{"compound": "reaction (CH3)2NNH2* → N(CH3)2* + NH2* on Ru(0001) precovered with 2.9 tmm per nm²", "system": "1.02 nm² cell, tmm: trimethylenemethane", "method": "r2SCAN+rVV10//rev-vdW-DF2", "remark": "the same calculation in rev-vdW-DF2 missed its lab check on clean surfaces' barriers", "activation barrier from the adsorbed reactant [eV]": 0.59, "energy of the transition state less that on the clean surface, both relative to the gas [eV]": 1.34}
{"compound": "the reaction CH3CH2I* → C2H5* + I* on Ir(111) precovered with 2.9 PF3 per nm²", "system": "1.03 nm² cell", "method": "optB88-vdW//rev-vdW-DF2", "remark": "the same calculation in rev-vdW-DF2 missed its lab check on clean surfaces' barriers", "activation barrier from the adsorbed reactant [eV]": 0.72, "reverse activation barrier from the separately adsorbed products [eV]": 1.84, "energy of the transition state less that on the clean surface, both relative to the gas [eV]": 0.28}
{"compound": "reaction Rh(acac)(cod)* → Rh(CH3C(O)CHC(CH2)O)(cod)* + H* on Rh(111) precovered with 5.1 O per nm²", "system": "1.57 nm² cell, acac: acetylacetonate, cod: 1,5-cyclooctadiene", "method": "rev-vdW-DF2", "remark": "this method missed its lab check on clean surfaces' barriers", "activation barrier from the adsorbed reactant [eV]": 0.56, "energy of the transition state less that on the clean surface, both relative to the gas [eV]": 0.92}